formula, system, functional, quadrupole coupling eQVzz/h of ³³S [MHz], net spin on the atom (in its Voronoi cell) [electrons]
low quartz (silicon dioxide), "As_Si-S_O, charge 0, spin 1/2, about C1 symmetry, nucleus: S with 1 Si at 2.07 Å and 1 As at 2.34 Å, part of the defect and with the most spin", PBEsol on HSE06 geometries, 26.2, 0.414